Mn substituting for Ir at the Σ3 (112)[1-10] symmetric tilt grain boundary in IrAl with the CsCl structure, solute on the roomiest Ir site, 0.88 nm² of boundary per solute atom by DFT (r2SCAN) (remark: not checked against measurements) -> E_seg vs. substitutional solute in bulk IrAl (E_seg < 0: segregation favored) 0.50 eV